First-principles data

orthorhombic lead mercury selenide PbHg3Se4 [Pmn21, orthorhombic] | r2SCAN | average volume per atom: 32 Å^3/atom
cubic barium tin fluoride BaSnF6 [Fm-3m, cubic] | PET-MAD-S 1.6 (machine-learned potential) | average volume per atom: 24 Å^3/atom
tetragonal yttrium bismuth selenide Y5Bi4Se [I4/m, tetragonal] | SevenNet-l3i5 (machine-learned potential) | average volume per atom: 30 Å^3/atom
hexagonal V4N2PAs [P-6m2, hexagonal] | r2SCAN | average volume per atom: 11 Å^3/atom
RuPtO4 [P21/c] | MACE-MPA-0 (machine-learned potential) | average volume per atom: 11 Å^3/atom
hexagonal Ta4Mo3 intermetallic [P6/mmm, hexagonal] | r2SCAN+SOC | average volume per atom: 17 Å^3/atom
cubic Cr3Pd intermetallic [Pm-3n, cubic] | r2SCAN | average volume per atom: 12 Å^3/atom
InAlPAs [Cm] | HSE06 | average volume per atom: 24 Å^3/atom
tetragonal Ti4Pd intermetallic [I4/mmm, tetragonal] | r2SCAN+SOC | average volume per atom: 16 Å^3/atom
triclinic barium selenide Ba2Se3 [P-1, triclinic] | HSE06 | average volume per atom: 34 Å^3/atom
AgBC4P2N2 [Cmm2] | PET-MAD-S 1.6 (machine-learned potential) | average volume per atom: 23 Å^3/atom
orthorhombic AgSeSTaO7 [Ama2, orthorhombic] | HSE06+D3 | average volume per atom: 14 Å^3/atom
orthorhombic ZnHg3SSeTe2 [Fmm2, orthorhombic] | r2SCAN | average volume per atom: 30 Å^3/atom
orthorhombic scandium silver tin sulfide ScAgSnS3 [Cmcm, orthorhombic] | MACE-MPA-0 (machine-learned potential) | average volume per atom: 23 Å^3/atom
orthorhombic francium rubidium bromide Fr4RbBr5 [Immm, orthorhombic] | PET-MAD-S 1.6 (machine-learned potential) (remark: doubtful: it relaxed to a cell whose proportions differ from the given one's by over 8%) | average volume per atom: 49 Å^3/atom
monoclinic lanthanum yttrium antimonide LaY5Sb6 [C2/m, monoclinic] | r2SCAN | average volume per atom: 31 Å^3/atom
tetragonal MgCd5Y8Ag2 intermetallic [I4/mmm, tetragonal] | PBEsol | average volume per atom: 25 Å^3/atom
rhombohedral zinc hafnium nitride ZnHfN2 [R-3m, rhombohedral] | PET-OMat-S (machine-learned potential) | average volume per atom: 14 Å^3/atom
monoclinic ordered HfTe0.5Se0.5 [Pc, monoclinic] | r2SCAN | average volume per atom: 21 Å^3/atom
triclinic lutetium scandium iridium oxide Lu4Sc2IrO12 [P1, triclinic] | r2SCAN+D3(BJ) | average volume per atom: 12 Å^3/atom
triclinic Y5ScAsS5 [P1, triclinic] | PBEsol | average volume per atom: 20 Å^3/atom
tetragonal TiPd8 intermetallic [I4/mmm, tetragonal] | r2SCAN | average volume per atom: 15 Å^3/atom
orthorhombic NiAuSn2 intermetallic [Pmmn, orthorhombic] | SevenNet-l3i5 (machine-learned potential) | average volume per atom: 21 Å^3/atom
orthorhombic magnesium cobalt arsenide MgCo2As2 [Fmmm, orthorhombic] | r2SCAN (remark: doubtful) | average volume per atom: 15 Å^3/atom